With PET-MAD-S 1.6 (machine-learned potential), we obtain for Y4InS3 [I4/mmm, No. 139] a volume of 23.7 Å^3/atom. Calculations on a (100)-oriented surface of LaCo2P2 [P4/nmm, No. 129] (8.0 Å thin film) with SOGGA (remark: doubtful) yield a density of states N(E) averaged over approximately E_F ± 0.2 eV of 0.601 states/eV per atom and a maximum atom-resolved spin moment of 0.000 Bohr magnetons.